Calculated properties

Compound, Space group, System, Method, Result
ordered Ti4Sn0.5Ge0.5N2O, Imm2, -, DFT (r2SCAN), "near-Fermi-level density of states (DOS, window half-width ≈ 0.4 eV) 0.501 states/eV per atom; ΔH_mix relative to Ti4SnN2O (P-6m2) and Ti4GeN2O (P-6m2) 4.271 meV atom⁻¹"
B2 NiAl, -, "Re substituting for Ni (ReNi), substitution level 1/16", vdW-DF, "near-Fermi-level density of states (DOS, window half-width ≈ 0.4 eV) 0.461 states/eV per atom"
P1 Pb3 Zr5, P6_3/mcm, "S substituting for P (SP), substitution level 1/4", hybrid DFT (HSE06), "near-Fermi-level density of states (DOS, window half-width ≈ 0.4 eV) 0.403 states/eV per atom"
beta-Ta2N, -, "Sb substituting for Ta (SbTa), substitution level 1/18", DFT-PBEsol, "near-Fermi-level density of states (DOS, window half-width ≈ 0.4 eV) 0.394 states/eV per atom"